DFT results

Crystal	Space group	System	Method	Remark	Result	measured
Mg3Sc	P63/mmc	-	LDA	doubtful	density of states within about 0.4 eV of the Fermi level 0.798 states/eV per atom	-
ordered MoSSe0.25Te0.75	Cm	-	PBE+D3(BJ)	-	lattice constant a 26.46 Å; lattice constant b 3.289 Å; lattice constant c 5.681 Å	-
ordered Ta0.6Nb0.4C	C2/m	-	PBEsol	-	density of states within about 0.4 eV of the Fermi level 0.330 states/eV per atom	-
TiRu2NbO8	Cmmm	neutral O vacancy (next to 1 Nb, 1 Ru and 1 Ti), 24-atom cell	r2SCAN	-	mean outward shift of the defect site's first shell of neighbours -0.022 Å; largest shift of a host atom 0.364 Å	-
ordered Si1.5Ge0.5C	I-4m2	-	revPBE+D3(BJ)	doubtful: it includes the strain energy of another functional's geometry	formation energy 0.13 eV/atom	-
ordered InP0.5As0.5	P-4m2	neutral antisite indium on the phosphorus sublattice (InP), 32-atom cell, chemical potentials of the pure elements	revPBE+D3(BJ)	doubtful: it includes the strain energy of another functional's geometry	formation energy 2.29 eV	-
rutile-type SiO2	-	(001) surface, slab thickness = 16.2 Å	PBE+D3(BJ)	doubtful: it includes the strain energy of another functional's geometry	surface energy 3.04 J/m2	SiO2 (phase not stated): mean surface energy 0.287 J/m² (surface free energy in vacuo)
ZnTe	I-4m2	neutral antisite zinc on the tellurium sublattice (ZnTe), (001)-oriented, in-plane biaxial strain of -1%, supercell size 32 atoms	PBE	-	mean outward shift of the defect site's first shell of neighbours -0.228 Å; largest shift of a host atom 0.696 Å	-
AlGaS3	R3c	-	PET-OMAD-S (machine-learned potential)	-	shear modulus (Hill average) 41.44 GPa; Young's modulus (Hill average) 108.6 GPa; elastic constant C11 164.4 GPa; elastic constant C12 73.11 GPa; elastic constant C13 56.92 GPa; elastic constant C33 160.2 GPa	-
MnBi2Te4	R-3m	-	revTPSS	-	net magnetic moment 0.71 μB/atom	-
orthorhombic ZnSb	-	(010) surface, slab thickness = 11.5 Å	WC	-	calculated band gap 0.41 eV	bulk ZnSb (Pbca): band gap 0.56 eV (298 K, from conductivity slope or optical absorption edge, not stated which)
RbAg4In6	P-6m2	mercury incorporated on the silver sublattice (HgAg) (9-fold site), 12.5% Hg doping	r²SCAN+D3(BJ)	-	density of states within about 0.4 eV of the Fermi level 0.321 states/eV per atom	-